Computed values

Task: estimate the r²SCAN, from the Fermi surface result for LiSrIn4 (space group Cmcm).
Answer: mean plasma frequency 4.52 eV

Q: What does r²SCAN, from the Fermi surface give for Zr2B3 (space group Cmcm)?
A: The mean plasma frequency is 4.07 eV.

Task: estimate the r²SCAN+rVV10, from the Fermi surface result for Sr4LaTe5 (space group I4/mmm, No. 139).
Answer: mean plasma frequency 2.04 eV

Q: What does r²SCAN, from the Fermi surface give for CrB-type HfAl (space group Cmcm)?
A: The mean plasma frequency is 4.83 eV.

Q: What does r²SCAN, from the Fermi surface give for Li3Sr3Ag (space group Imm2, No. 44)?
A: The mean plasma frequency is 3.39 eV.

Q: What does r²SCAN, from the Fermi surface give for ScVB4 (space group P6/mmm, No. 191)?
A: The mean plasma frequency is 3.86 eV.

Task: estimate the r²SCAN, from the Fermi surface result for Mo2RuB2 (space group Pnnm).
Answer: mean plasma frequency 3.55 eV

Task: estimate the r²SCAN, from the Fermi surface result for MnPt (space group P4/mmm).
Answer: mean plasma frequency 2.62 eV

Q: What does r²SCAN+rVV10, from the Fermi surface give for In2SnBi2 (space group C2/m)?
A: The mean plasma frequency is 7.96 eV.

Task: estimate the r²SCAN+rVV10, from the Fermi surface result for Mg3Ag2 (space group I4/mmm, No. 139).
Answer: mean plasma frequency 7.70 eV

Task: estimate the r²SCAN, from the Fermi surface result for TiTa2Mo (space group F-43m, No. 216).
Answer: mean plasma frequency 7.57 eV

Q: What does r²SCAN, from the Fermi surface give for Pt5GaP (space group P4/mmm, No. 123)?
A: The mean plasma frequency is 2.95 eV.

Q: What does r²SCAN, from the Fermi surface give for Zr5Si3 (space group I4/mcm, No. 140)?
A: The mean plasma frequency is 2.65 eV.

Q: What does r²SCAN, from the Fermi surface give for thiospinel CuTi2S4 (space group Fd-3m, No. 227)?
A: The mean plasma frequency is 2.31 eV.

Task: estimate the r²SCAN+rVV10, from the Fermi surface result for shandite-type Rh3Tl2S2.
Answer: mean plasma frequency 3.00 eV

Task: estimate the r²SCAN+rVV10, from the Fermi surface result for Ca3Au2Bi2 (space group Immm, No. 71).
Answer: mean plasma frequency 2.20 eV

Task: estimate the r²SCAN, from the Fermi surface result for SrRh2Al10 (space group Cmcm, No. 63).
Answer: mean plasma frequency 2.77 eV

Task: estimate the r²SCAN, from the Fermi surface result for Ti4Os5Al (space group P4/mmm).
Answer: mean plasma frequency 4.33 eV

Task: estimate the r²SCAN, from the Fermi surface result for Ta3Sn (space group Pm-3n).
Answer: mean plasma frequency 3.92 eV

Task: estimate the r²SCAN+rVV10, from the Fermi surface result for Ag2Br3 (space group R-3c, No. 167).
Answer: mean plasma frequency 2.11 eV

Q: What does r²SCAN, from the Fermi surface give for Zr2NiSi (space group P2_1/m, No. 11)?
A: The mean plasma frequency is 3.22 eV.

Q: What does r²SCAN, from the Fermi surface give for TaBe (space group Cmcm)?
A: The mean plasma frequency is 5.26 eV.

Task: estimate the r²SCAN, from the Fermi surface result for Ca3Hg (space group Pnma).
Answer: mean plasma frequency 2.11 eV